Computed values

The gallium self-interstitial in β-Ga₂O₃ (energetically preferred configuration in each charge state) was studied in r2SCAN (remark: not checked against measurements), where its relaxation volume (charge state +3, electron reservoir at the VBM) equals 16.2 Å3, its charge-state +3 relaxation volume, Fermi level pinned to the conduction band edge equals 37.8 Å3, its ∂E^f/∂ε_biax, (001) plane, tensile ε > 0, q = +3, EF = VBM equals -219 meV/% and its first derivative of the defect formation energy with respect to tensile strain, [100] uniaxial stress, q = +3, Fermi level pinned at the top of the valence band equals -65 meV/%.
Within rev-vdW-DF2//r2SCAN+rVV10, the reaction O-Hf(NEtMe)3* + H2O → O-Hf(NEtMe)2(OH)* + HNEtMe (co-reactant's ligand exchange; following O-H* + Hf(NEtMe)4 → O-Hf(NEtMe)3* + HNEtMe; the grafted Hf is bonded to two O of the surface) on m-HfO₂(1̄11) surface with mixed hydroxylation, 2.3 bridging and 2.3 terminal OH per nm² (A = 1.31 nm² per surface cell) (remark: not checked against measurements) is found to have an adsorption energy prior to reaction, negative for binding of -1.15 eV, a ΔE_rxn from the separated reactants to the separated products of -0.69 eV, a ΔE_rxn from the separated reactants to the separated products, at the most favourable site found of -0.91 eV, a pre-desorption reaction energy, from separated reactants to adsorbed products of -0.67 eV and a desorption energy E_des (gaseous product) of -0.01 eV.
Within r2SCAN + Boltzmann transport with a constant mean free path, RhGa₃ in Cmcm, no. 63 (r²SCAN geometry, a < c < b setting) (remark: not checked against measurements) is found to have a transverse Lorentz-force magnetoresistance Δρ/ρ (mean over three axes, B × MFP = 100 T nm) of 1.1 %, a transverse Lorentz-force magnetoresistance Δρ/ρ (mean over three axes, B × MFP = 1000 T nm) of 38 %, a longitudinal orbital MR (three-axis average, field × mean free path = 100 T nm) of 0.61 % and a longitudinal orbital MR (three-axis average, field × mean free path = 1000 T nm) of 15 %.
Within CCSD(T)//ωB97X-D3(BJ), ZrH₂Cl⁻ formation by electron attachment to gas-phase ZrH₂Cl₂ with loss of a neutral chlorine atom (remark: not checked against measurements; a ground state's spin is unsure) is found to have a thermochemical reaction threshold ΔE(0 K) of 4.19 eV.